Computed values

crystal; symmetry; case; functional; remark; result
ZrNb2C2; R-3m; on the lattice of TaNb2C2; HSE; -; density of electronic states g(E) within roughly 0.2 eV on either side of the Fermi level 0.185 states/eV per atom
SrAg2P4; I4/mmm; -; LAK; -; density of electronic states g(E) within roughly 0.2 eV on either side of the Fermi level 0.343 states/eV per atom
TiWSe2Te2; P3m1; on the lattice of NbWSe2Te2; r²SCAN+rVV10; -; density of electronic states g(E) within roughly 0.2 eV on either side of the Fermi level 0.239 states/eV per atom
YAsTe; P4/nmm; on the lattice of ScAsTe; HSE; -; density of electronic states g(E) within roughly 0.2 eV on either side of the Fermi level 0.260 states/eV per atom
SnPbGe4; Imm2; +2.25% shear strain between [010] and [100]; vdW-DF-cx; -; "density of electronic states g(E) within roughly 0.2 eV on either side of the Fermi level 0.159 states/eV per atom; energy relative to the unstrained structure 0.875 meV atom⁻¹; shear stress 0.368 GPa"
RbSrMg4; F-43m; -; LDA; doubtful; density of electronic states g(E) within roughly 0.2 eV on either side of the Fermi level 0.800 states/eV per atom
Co2IrAl3; P4/mmm; -; HSE; -; "density of electronic states g(E) within roughly 0.2 eV on either side of the Fermi level 0.213 states/eV per atom; spin polarization near the Fermi level 17.23 %; Hill-averaged shear modulus GH 120.0 GPa; Hill-averaged Young's modulus 294.9 GPa; C11 345.9 GPa; C12 120.0 GPa"
delta-tungsten carbide; -; -1.5% biaxial strain in the (11-20) plane; OFR2; -; "density of electronic states g(E) within roughly 0.2 eV on either side of the Fermi level 0.147 states/eV per atom; energy relative to the unstrained structure 13.76 meV atom⁻¹; mean in-plane stress (negative in compression) -13.94 GPa"
Nb3TiC2Sn2; P3m1; -; GGA-PBEsol; doubtful: the average over energy may be far from the value at the Fermi level itself, and can even change the other way; density of electronic states g(E) within roughly 0.2 eV on either side of the Fermi level 0.524 states/eV per atom
In4NPAs2; R3m; +1% uniaxial strain along [1-100]; HSE; -; "density of electronic states g(E) within roughly 0.2 eV on either side of the Fermi level 0.053 states/eV per atom; energy relative to the unstrained structure 0.483 meV atom⁻¹; axial stress under uniaxial loading (tensile positive) 0.684 GPa"
Pt2Te2SeS; Pm; -; GGA-PBEsol; doubtful: it relaxed to a cell whose proportions differ from the given one's by over 8%; "density of electronic states g(E) within roughly 0.2 eV on either side of the Fermi level 0.330 states/eV per atom; Hill-averaged shear modulus GH 40.67 GPa; Hill-averaged Young's modulus 102.3 GPa; direction-averaged Drude plasma frequency 3.235 eV; (ρλ)_avg over directions 25.77 10⁻¹⁶ Ω m²; Poisson's ratio (Voigt–Reuss–Hill average) 0.258"
TaV2W3C3; P3m1; -; HSEsol; -; density of electronic states g(E) within roughly 0.2 eV on either side of the Fermi level 0.315 states/eV per atom
Ba3La; Cmmm; on the lattice of Ba3Sr; r²SCAN; -; "density of electronic states g(E) within roughly 0.2 eV on either side of the Fermi level 1.566 states/eV per atom; average vF 2.188 10⁵ m/s; direction-averaged Drude plasma frequency 1.942 eV; (ρλ)_avg over directions 35.78 10⁻¹⁶ Ω m²"
Ge5C3; R3m; -; rev-vdW-DF2; -; density of electronic states g(E) within roughly 0.2 eV on either side of the Fermi level 0.187 states/eV per atom
CaMn2P2; P-3m1; -; GGA-PBEsol; -; "density of electronic states g(E) within roughly 0.2 eV on either side of the Fermi level 0.666 states/eV per atom; spin polarization near the Fermi level 13.18 %; highest spin moment of any atom 1.656 μB"
Mn2RuSi; F-43m; -; HISS; -; "density of electronic states g(E) within roughly 0.2 eV on either side of the Fermi level 0.206 states/eV per atom; spin polarization near the Fermi level 65.16 %; highest spin moment of any atom 4.188 μB"
PrNi2SiGe; Cmcm; -; HSE; not the ground state; "density of electronic states g(E) within roughly 0.2 eV on either side of the Fermi level 0.483 states/eV per atom; spin polarization near the Fermi level -12.66 %; highest spin moment of any atom 2.007 μB"
SnCdS2; Pmmm; -; rVV10; -; "density of electronic states g(E) within roughly 0.2 eV on either side of the Fermi level 0.177 states/eV per atom; average vF 7.094 10⁵ m/s"
HgRhNiIn; F-43m; on the lattice of MgRhNiIn; MS-B86bl; -; "density of electronic states g(E) within roughly 0.2 eV on either side of the Fermi level 0.603 states/eV per atom; average vF 4.677 10⁵ m/s; highest spin moment of any atom 0.053 μB"
Ti4CN2; I4/mmm; -; rev-vdW-DF2; -; density of electronic states g(E) within roughly 0.2 eV on either side of the Fermi level 0.614 states/eV per atom
Y2Rh4AlGa3; Amm2; -; GGA-PBEsol; -; density of electronic states g(E) within roughly 0.2 eV on either side of the Fermi level 0.495 states/eV per atom
CsCl-type MgLa; -; -; r²SCAN-L; -; "density of electronic states g(E) within roughly 0.2 eV on either side of the Fermi level 1.096 states/eV per atom; average vF 3.308 10⁵ m/s"
SrPbFeTaO6; F-43m; -; LDA+SOC; not the ground state; "density of electronic states g(E) within roughly 0.2 eV on either side of the Fermi level 0.317 states/eV per atom; highest spin moment of any atom 3.633 μB; maximum on-site orbital magnetic moment (absolute value) 0.047 μB"
BaAgZn2; Fm-3m; on the lattice of BaMgZn2; HSE; -; "density of electronic states g(E) within roughly 0.2 eV on either side of the Fermi level 0.842 states/eV per atom; average vF 4.487 10⁵ m/s"
CaPt2B2C; I4/mmm; on the lattice of SrPt2B2C; AM05; -; density of electronic states g(E) within roughly 0.2 eV on either side of the Fermi level 0.140 states/eV per atom
Zr2Ti2PbSb; I4mm; -; r²SCAN+SOC; -; density of electronic states g(E) within roughly 0.2 eV on either side of the Fermi level 0.793 states/eV per atom
LaYCu2; Amm2; on the lattice of LaYPd2; r²SCAN+SOC; -; "density of electronic states g(E) within roughly 0.2 eV on either side of the Fermi level 0.810 states/eV per atom; average vF 2.929 10⁵ m/s"
AgNi2InSb; P3m1; -; LDA; -; density of electronic states g(E) within roughly 0.2 eV on either side of the Fermi level 0.347 states/eV per atom
MnP-type WP; Pnma; -2% biaxial strain in the (010) plane; r²SCAN; -; "density of electronic states g(E) within roughly 0.2 eV on either side of the Fermi level 0.368 states/eV per atom; energy relative to the unstrained structure 18.72 meV atom⁻¹; mean in-plane stress (negative in compression) -10.30 GPa"
Ba2RuTaO6; Fm-3m; -; MN15-L; -; "density of electronic states g(E) within roughly 0.2 eV on either side of the Fermi level 0.324 states/eV per atom; spin polarization near the Fermi level -99.90 %; highest spin moment of any atom 0.823 μB"
PtPdCu6; P4/mmm; on the lattice of PtNiCu6; LDA; -; density of electronic states g(E) within roughly 0.2 eV on either side of the Fermi level 0.389 states/eV per atom
Heusler ZrAu2In; Fm-3m; -; AM05; -; density of electronic states g(E) within roughly 0.2 eV on either side of the Fermi level 0.344 states/eV per atom